DFT results

Within WC, the (110) facet of W₅Ag₂ (C2/m) (film thickness 8.7 Å) is found to have a work function φ of 4.64 eV.
The (101̄0) facet of La₆ZnBi₂ (P6̄2m) (film thickness 7.5 Å) was studied in PBEsol, where its work function φ equals 2.85 eV.
The (100) facet of LaRu₂SiAs (I4mm) (film thickness 6.3 Å) was studied in SG4, where its work function φ equals 3.89 eV.
A (101)-oriented film of CoIn₂ (approximately 8 Å thick, with Ir on the outermost Co sites) was studied in HSE06 (remark: doubtful: the cells may be in different spin or electronic states, so their differences needn't come from the stated change), where its work function φ equals 4.40 eV.